DFT results

According to DFT (PBE), GeSi5N8 [I-4] (+2.25% equibiaxial strain in (100), other strain components zero) has a mean nearest-neighbor separation of 1.781 Å, a minimum first-shell coordination distance d_min of Si of 1.762 Å and a maximum distance from Si to its first-shell neighbors of 1.802 Å.

At the DFT (PBEsol) level, PbTiN2 [P4/nmm] (-3.6% biaxial strain parallel to (100)) shows an energy relative to the unstrained structure of 23.79 meV/atom and an average of the two in-plane principal stresses (tension taken as positive) of -8.294 GPa.

At the DFT (PBE) level, wurtzite BeO [P63mc] (+3.6% biaxial strain in the (0001) plane) shows a lowest zone-center optical phonon frequency (negative if imaginary) of 334.4 1/cm and an average high-frequency dielectric constant of 3.114. As measured, unstrained BeO (P63mc) has an electronic permittivity of 2.9 (square of refractive index).

According to LDA (VWN), Mn4AuZn3 [P4/mmm] (uniaxial [100] strain of -0.5%) has a magnetization M of 1.67 μ_B/atom.

According to DFT (PBE), AuCuSnBi [P2/m] (uniaxial [010] strain of +1.6%) has a mean atomic volume of 23.0 A^3/atom.

According to PBE+D4, cubic spinel zinc silicate (remark: doubtful: it includes the strain energy of another functional's geometry) has a formation energy of -2.02 eV per atom. In the lab, Zn2SiO4 (R-3) shows a formation enthalpy of -1636.7 kJ/mol (298 K).

According to DFT (PBEsol), Sc3AlN4 [R-3m] (uniaxial [11-20] strain of +1%) has a mean atomic volume of 10.5 A^3/atom.

According to DFT (PBEsol), SbTe2I [Pmma] has a formation energy of -0.15 eV per atom.